{"compound": "gaseous SnH3(SH)⁻", "system": "doublet, anion of: trihydrido(sulfanyl)tin", "method": "ωB97X-D3(BJ)", "widest angle at tin between Sn–H and Sn–S bonds [degrees]": 158}